Calculated properties

[r2SCAN+rVV10] clean (100) surface of TiN, reaction C4H10O3P* + H2O → BuPO3H2 + OH* at a full inhibitor layer of butylphosphonic acid (bound by BuPO3H2 → PC4H10O3* + ½ H2; 5.6 per nm²), supercell area of 1.78 nm²: H–O separation at the saddle point for the bond that forms = 1.08 Å, O–H separation at the saddle point for the bond that breaks = 1.30 Å, O-Ti interatomic distance at the TS geometry (shorter of two bonds broken in the reaction) = 2.09 Å, oxygen–titanium distance in the transition state for the longer of the two such bonds broken in the reaction = 3.60 Å, minimum possible magnitude of the transition state's imaginary frequency = 405 1/cm, ZPE contribution to the energy of the transition state measured from the separated reactants = 0.05 eV